DFT results

We ran r2SCAN+rVV10 on monoclinic GaBi (P21/m) and found that its C46 is -0.2 GPa.

We ran HSE on monoclinic K2SiSeS2 (C2/m) and found that its calculated minimum vertical gap between the valence and conduction bands is 3.58 eV and its calculated band-gap energy (incl. SOC) is 3.53 eV.